At the r2SCAN on HSE06 geometries level, Zr(i) in Si (charge 0, spin 1, about C3v symmetry, nucleus: Si with 4 Si at 2.31 to 2.49 Å and 1 Zr at 2.48 Å, 2.48 Å from the atom with the most spin) (remark: the ground state is unsure; not fully relaxed; the isotropic part lacks core polarization) shows a ²⁹Si Fermi contact term of 12.3 MHz and an axial component b of the ²⁹Si hyperfine tensor (A∥ = a + 2b) of -0.39 MHz.